First-principles data

monoclinic AuSbSe (space group #12) by r²SCAN => average distance from the Se site to its 4 nearest neighbors 2.740 Å
IrSbSe (space group P21/c) by r²SCAN => average distance from the Se site to its 4 nearest neighbors 2.584 Å
Cu3AgCd2Si2Se8 (space group C2) by HSE => average distance from the Se site to its 4 nearest neighbors 2.489 Å